| Formula | Symmetry | Functional | Average Si-site bond length (6 nearest neighbors) [Å] |
|---|---|---|---|
| ordered Si0.75Ge0.25O2 | No. 3 | GGA-PBEsol | 1.792 |